Sr$_{4}$Ni$_{3}$AuIn$_{4}$ (Pm) by MACE-MPA-0 (machine-learned potential) (remark: without LO-TO splitting) → highest-frequency Γ mode without LO–TO splitting 137 cm-1
B$_{6}$NSb$_{5}$ (Pmm2) by DFT (PBEsol) (remark: without LO-TO splitting) → highest-frequency Γ mode without LO–TO splitting 906 cm-1
HfNb$_{3}$Co$_{8}$Cu$_{4}$ (Pm$\bar{3}$m) by SevenNet-l3i5 (machine-learned potential) (remark: without LO-TO splitting) → highest-frequency Γ mode without LO–TO splitting 235 cm-1
BiGaSeO$_{6}$ (P312) by PET-OMAD-S+D3(BJ) (machine-learned potential) (remark: without LO-TO splitting) → highest-frequency Γ mode without LO–TO splitting 694 cm-1
Ti$_{3}$Ir (Fm$\bar{3}$m) by SevenNet-0 (machine-learned potential) (remark: not the ground state; without LO-TO splitting) → highest-frequency Γ mode without LO–TO splitting 180 cm-1
Hf$_{2}$NbSi$_{2}$Ge (Cmmm) by PET-MAD-S 1.6 (machine-learned potential) (remark: without LO-TO splitting) → highest-frequency Γ mode without LO–TO splitting 339 cm-1
HgSbAs (P3m1) by DFT (r2SCAN) (remark: without LO-TO splitting) → highest-frequency Γ mode without LO–TO splitting 198 cm-1
Cd$_{7}$Cu (Fmmm) by DFT (PBEsol) (remark: without LO-TO splitting) → highest-frequency Γ mode without LO–TO splitting 163 cm-1
Ru$_{8}$Ge (I4/mmm) by PET-OMat-S (machine-learned potential) (remark: without LO-TO splitting) → highest-frequency Γ mode without LO–TO splitting 233 cm-1
PuMg2 (Fd-3m) by PET-OMat-S (machine-learned potential) (remark: without LO-TO splitting) → highest-frequency Γ mode without LO–TO splitting 333 cm-1
EuNi$_{2}$In$_{2}$ (C2/m) by hybrid DFT (HSE06) (remark: without LO-TO splitting) → highest-frequency Γ mode without LO–TO splitting 216 cm-1
CaAuCd$_{3}$ (I4mm) by DFT (r2SCAN) (remark: without LO-TO splitting) → highest-frequency Γ mode without LO–TO splitting 156 cm-1